First-principles data

At the RPBE//r2SCAN+rVV10 level, the reaction O-Ta(NMe2)4* → O-Ta(NMe2)2(NMeCH2)* + HNMe2 (hydrogen transfer between ligands; following O-H* + Ta(NMe2)5 → O-Ta(NMe2)4* + HNMe2; the grafted Ta is bonded to one O of the surface) on (101) face of α-cristobalite (SiO2) bearing 4.9 single silanols (≡Si–OH) per square nanometre (cell area 1.63 nm²) (remark: not checked against measurements; a lower path may exist) shows an activation energy Ea of 1.44 eV and a back-reaction barrier from the surface-bound products of 0.79 eV.